First-principles data

Calculations on the antipolar Pbca phase of HfO₂ with Sr substituted on 3.12% of the cation sites and 1.56% of the O sites vacant for charge compensation (-2% biaxial strain relative to the polar phase's (001) plane, lowest-energy orientation for this phase, one Hf₃₁SrO₆₃ SQS cell) with DFT (r2SCAN) (remark: not checked against measurements) yield a theoretical band gap (counting any defect levels) of 4.7 eV. Calculations on polar orthorhombic (Pca21) ZrO2 with Gd on 12.5% of the cation sites and compensating vacancies on 3.12% of the O sites ((111) film at 0% biaxial strain, one quasi-random Zr28Gd4O62 cell) with r2SCAN+rVV10 (remark: not checked against measurements; a more distorted form of the stress-free polar phase is lower; 4f levels left out) yield a theoretical band gap (counting any defect levels) of 3.9 eV. Calculations on anatase-phase TiO₂ in which 1 La and 1 P replace Ti atoms in a cell of 8 formula units (lowest-energy configuration found, zero stress, space group P1) with r2SCAN+rVV10 (remark: not checked against measurements; the anatase cell is probably only metastable; the anatase cell is partly reconstructed) yield a theoretical band gap of 2.7 eV. With HSE06 on r2SCAN+rVV10 geometries, we obtain for monoclinic (P21/c) HfO2 with La on 12.5% of the cation sites, Ge on 6.25% of the cation sites and compensating vacancies on 3.12% of the O sites (stress-free, one quasi-random Hf26La4Ge2O62 cell) (remark: not checked against measurements; the monoclinic phase is strongly distorted) a theoretical band gap (counting any defect levels) of 5.1 eV. Calculations on Hf₀.₅Zr₀.₅O₂ in space group Pca2₁ (No. 29) ((001)-oriented film at +2% biaxial strain, single Hf₁₆Zr₁₆O₆₄ special quasirandom structure, lowest unconstrained polarization-switching path found for 32 formula units) with HSE06 on r2SCAN+rVV10 geometries yield a theoretical band gap (at the transition state) of 5.8 eV. Calculations on a 5-layer stack of BN in Ab Ba Ab Ba Ab stacking (stacking notation starts at the bottom, capitals mark anions) with optB86b-vdW (remark: not checked against measurements) yield a theoretical band gap of 4.2 eV. With HSE06 on r2SCAN+rVV10 geometries, we obtain for anatase TiO₂:Ce (1 Ce_Ti per 16 f.u.) (fully relaxed, space group C2) (remark: not checked against measurements) a theoretical band gap of 3.6 eV. With HSE06 on r2SCAN+rVV10 geometries, we obtain for HfO₂ in space group Pca2₁ (No. 29) ((101) film, -3% biaxial strain, homogeneous switching via Pbcm with O crossing the cation planes) a theoretical band gap (at the transition state) of 6.0 eV. With DD-PBE0 on r2SCAN+rVV10 geometries, we obtain for the anatase modification of TiO₂ (-1% biaxially strained (100) film, Imma structure) (remark: not checked against measurements) a theoretical band gap of 3.5 eV. With HSE06 on r2SCAN+rVV10 geometries, we obtain for antipolar orthorhombic (Pbca) ZrO₂ doped with 6.25 cat.% Ti (-2% biaxial strain relative to the polar phase's (111) plane, lowest-energy orientation for this phase, one Zr₃₀Ti₂O₆₄ SQS cell) (remark: not checked against measurements) a theoretical band gap (counting any defect levels) of 4.7 eV. With r2SCAN+rVV10, we obtain for Sc-substituted GaN in the layered hexagonal phase, kept flat, with Sc at 4.17% cation-site occupancy (σ = 0, single SQS configuration, Ga₄₆Sc₂N₄₈) (remark: the same calculation in HSE06 missed its lab check) a theoretical band gap (counting any defect levels) of 1.9 eV. Calculations on CaTiO₃ ilmenite (R3̄ phase, no external stress) with HSE06 on r2SCAN+rVV10 geometries (remark: not checked against measurements; the ilmenite-type cell's phonons weren't tested) yield a theoretical band gap of 5.5 eV. Calculations on t-phase Hf₀.₅Zr₀.₅O₂ (space group P42/nmc) with 6.25 cation% Ce (σ = 0, single SQS configuration, Hf₁₅Zr₁₅Ce₂O₆₄) with r2SCAN+rVV10 (remark: not checked against measurements) yield a theoretical band gap (counting any defect levels) of 2.8 eV. With HSE06 on r2SCAN+rVV10 geometries, we obtain for polar orthorhombic (Pca21) ZrO2 with Sb on 6.25% of the cation sites and compensating vacancies on 1.56% of the O sites (stress-free, one quasi-random Zr30Sb2O63 cell, uniform polarization reversal with the polar and spacer layers swapping roles) a theoretical band gap (at the transition state) of 3.4 eV. Calculations on polar orthorhombic (Pca21) Hf₀.₅Zr₀.₅O₂ with Y on 6.25% of the cation sites and compensating vacancies on 1.56% of the O sites (-3% biaxial strain relative to the polar phase's (111) plane, lowest-energy orientation for this phase, one Hf₁₅Zr₁₅Y₂O₆₃ SQS cell) with HSE06 on r2SCAN+rVV10 geometries (remark: not checked against measurements) yield a theoretical band gap (counting any defect levels) of 4.9 eV. Calculations on w-AlN with 18.8% Ge and 6.25% compensating vacancies on the cation sublattice (σ = 0, single SQS configuration, Al₃₆Ge₉N₄₈) with DFT (PBEsol) (remark: the same calculation in HSE06 missed its lab check) yield a theoretical band gap (counting any defect levels) of 2.4 eV. With DFT-LDA, we obtain for Ca2ZrO4 (Pbca) (remark: this method missed its lab check) a theoretical band gap of 3.9 eV. Calculations on B3-type AlN with Gd at 41.7% cation-site occupancy (σ = 0, single SQS configuration, Al₂₈Gd₂₀N₄₈) with HSE06 on r2SCAN+rVV10 geometries (remark: this method missed its lab check; 4f levels left out) yield a theoretical band gap (counting any defect levels) of 3.1 eV. Calculations on a rutile-based superlattice of TiO₂ and ZrO₂ layered parallel to the (100) plane (5/1 cation-layer period, stress-free, P2 symmetry) with DFT (PBEsol) (remark: not checked against measurements; the rutile cell can't hold a distortion that may lower it) yield a theoretical band gap of 2.1 eV. With HSE06 on r2SCAN+rVV10 geometries, we obtain for wurtzite Al₀.₇₅Sc₀.₂₅N with Zn on 8.33% of the cation sites and O on 8.33% of the anion sites (zero stress, one Al₃₂Sc₁₂Zn₄N₄₄O₄ SQS supercell, coherent switching path through the planar layered-hexagonal structure) a theoretical band gap (at the transition state) of 3.1 eV. With HSE06 on r2SCAN+rVV10 geometries, we obtain for polar orthorhombic (Pca21) ZrO₂ with Sr on 3.12% of the cation sites and compensating vacancies on 1.56% of the O sites ((111) thin film under 0% biaxial strain, one quasirandom Zr₃₁SrO₆₃ supercell) (remark: not checked against measurements) a theoretical band gap (counting any defect levels) of 5.1 eV. Calculations on wurtzite GaN with Mg on 16.7% of the cation sites and Ge on 16.7% of the cation sites (stress-free, one quasi-random Ga32Mg8Ge8N48 cell) with DFT (PBEsol) (remark: the same calculation in HSE06 missed its lab check) yield a theoretical band gap (counting any defect levels) of 1.1 eV. Calculations on wurtzite AlN co-doped with Ca (8.33% of cation sites) and Ti (8.33% of cation sites) ((0001) thin film under +3% biaxial strain, one quasirandom Al₄₀Ca₄Ti₄N₄₈ supercell) with r2SCAN+rVV10 (remark: the same calculation in HSE06 missed its lab check) yield a theoretical band gap (counting any defect levels) of 2.0 eV. With DFT (r2SCAN), we obtain for polar orthorhombic ZrO₂ (space group Pca2_1) with 12.5% of the cations replaced by Y and 6.25% of the anions replaced by F (σ = 0, single SQS configuration, Zr₂₈Y₄O₆₀F₄) (remark: not checked against measurements) a theoretical band gap (counting any defect levels) of 4.4 eV. With DFT (PBEsol), we obtain for B-substituted GaN in the layered hexagonal phase, kept flat, with B at 4.17% cation-site occupancy (on a wurtzite-phase (0001) template at -3% epitaxial strain, single quasirandom Ga₄₆B₂N₄₈ supercell) (remark: the same calculation in HSE06 missed its lab check) a theoretical band gap (counting any defect levels) of 1.6 eV. With DD-PBE0 on r2SCAN+rVV10 geometries, we obtain for rutile TiO2 with 1 Te for Ti in 16 formula units (stress-free, space group Fmm2) (remark: not checked against measurements; its symmetry isn't settled) a theoretical band gap of 2.0 eV. With DFT (r2SCAN), we obtain for monoclinic P21/c ZrO₂ doped with 12.5% Ti on the cation sites (-2% biaxial strain relative to the polar phase's (001) plane, lowest-energy orientation for this phase, one Zr₂₈Ti₄O₆₄ SQS cell) (remark: not checked against measurements) a theoretical band gap (counting any defect levels) of 3.5 eV. With DD-PBE0 on r2SCAN+rVV10 geometries, we obtain for a (001) superlattice of rutile TiO2 and SnO2 (7 and 1 cation planes in turn, stress-free, space group Pmna) (remark: not checked against measurements) a theoretical band gap of 3.2 eV. With hybrid DFT (HSE06), we obtain for wurtzite AlN co-doped with Zn (4.17% of cation sites) and V (2.08% of cation sites) (σ = 0, single SQS configuration, Al₄₅Zn₂VN₄₈) (remark: this method missed its lab check) a theoretical band gap (counting any defect levels) of 2.8 eV. With HSE06 on r2SCAN+rVV10 geometries, we obtain for orthorhombic ZrO₂ (space group Pbca, antipolar) (ε_xx = ε_yy = +3% referred to the polar phase's (001) plane, this phase's own lowest-energy orientation) (remark: not checked against measurements) a theoretical band gap of 5.2 eV. With hybrid DFT (HSE06), we obtain for Nb,N-codoped t-HfO₂ (P42/nmc) with 6.25% Nb on the cation sublattice and 3.12% N on the anion sublattice (σ = 0, single SQS configuration, Hf₃₀Nb₂O₆₂N₂) (remark: not checked against measurements; the tetragonal cell is distorted, and is tetragonal only on average) a theoretical band gap (counting any defect levels) of 4.9 eV. Calculations on polar orthorhombic (Pca21) HfO2 with Co on 3.12% of the cation sites and compensating vacancies on 1.56% of the O sites (stress-free, one quasi-random Hf31CoO63 cell) with HSE06 on r2SCAN+rVV10 geometries (remark: not checked against measurements) yield a theoretical band gap (counting any defect levels) of 4.4 eV.